| compound | symmetry | case | method | remark | result |
|---|---|---|---|---|---|
| Ti3InO | Pm-3m | - | r2SCAN | - | ΔE_f -1.25 eV atom⁻¹ |
| Rb4LaBi(IO3)10 | C2 | - | r2SCANh | - | calculated smallest valence-to-conduction band separation at the same k-point 4.41 eV; calculated fundamental gap including spin–orbit effects 4.00 eV; mass density 5.03 g cm⁻³; energy above the convex hull of competing phases 1 meV/atom |
| Pb5Bi2S8 | C2/m | - | r2SCAN | - | ΔE_f -0.58 eV atom⁻¹ |
| CaPt3P | P4/nmm | - | r2SCAN | - | B_0 154 GPa |
| melilite-type La2Be2GeO7 | - | (301) facet | r2SCAN | - | surface energy σ 1.23 J/m2 |
| ordered Hf0.5Zr2.5Si2 | P4/m | (100) facet | r2SCAN | - | surface energy σ 2.14 J/m2 |
| Ni16Ti7SnO32 | P-43m | - | HSE06 | the magnetic order is undecided | net magnetization 0.29 Bohr magnetons per atom |
| Sm4O4Se3 | Amm2 | (100) surface | r2SCAN+rVV10 | a learned potential puts a cut that couldn't be used 0.13 J/m² lower; 4f levels left out | depth of the conduction band minimum below the vacuum level in semilocal DFT 3.38 eV; semilocal ionisation potential IP = E_vac − E_V 5.00 eV |